Computed values

SiH3I on Si-terminated C54-TiSi2(111)
functional: rev-vdW-DF2
remark: a pose with a barely broken bond is lower; some starts fell apart, so it may be short-lived
Si–H bond distance in the adsorbate: 1.49 Å
Si–I bond distance in the adsorbate: 2.47 Å

adsorbed SiH4 on the Si-terminated (111) surface of CoSi2 at a preadsorbed Si coverage of 16.1 atoms nm⁻², in-plane cell area 1.12 nm²
functional: rev-vdW-DF2
Si–H bond distance in the adsorbate: 1.49 Å